First-principles data

Mg3Zn3Mn2Mo7ON14 in P3m1 by r²SCAN, from the elastic constants => longitudinal sound speed of a polycrystal 7.92 km/s, shear sound speed of a polycrystal 4.43 km/s, Debye temperature from the elastic constants 679 K
Ni17O24 in #10 by r²SCAN+U, from the elastic constants => longitudinal sound speed of a polycrystal 6.40 km/s, shear sound speed of a polycrystal 3.72 km/s, Debye temperature from the elastic constants 560 K
Be2GeS4 in #111 by r²SCAN, from the elastic constants => longitudinal sound speed of a polycrystal 6.87 km/s, shear sound speed of a polycrystal 4.16 km/s, Debye temperature from the elastic constants 523 K
MgTe2 in #58 by r²SCAN, from the elastic constants => longitudinal sound speed of a polycrystal 3.63 km/s, shear sound speed of a polycrystal 1.98 km/s, Debye temperature from the elastic constants 206 K
O4Rb4Sn in #19 by r²SCAN, from the elastic constants => longitudinal sound speed of a polycrystal 3.25 km/s, shear sound speed of a polycrystal 1.68 km/s, Debye temperature from the elastic constants 197 K
BeGa2GeN4 in #111 by r²SCAN, from the elastic constants => longitudinal sound speed of a polycrystal 8.20 km/s, shear sound speed of a polycrystal 4.83 km/s, Debye temperature from the elastic constants 723 K
B2OS2 in #36 by r²SCAN, from the elastic constants => longitudinal sound speed of a polycrystal 8.20 km/s, shear sound speed of a polycrystal 5.35 km/s, Debye temperature from the elastic constants 738 K
B2BeS4 in #82 by r²SCAN, from the elastic constants => longitudinal sound speed of a polycrystal 8.68 km/s, shear sound speed of a polycrystal 5.40 km/s, Debye temperature from the elastic constants 727 K
Mg4NiO5 in #194 by r²SCAN+U, from the elastic constants => longitudinal sound speed of a polycrystal 8.99 km/s, shear sound speed of a polycrystal 5.45 km/s, Debye temperature from the elastic constants 852 K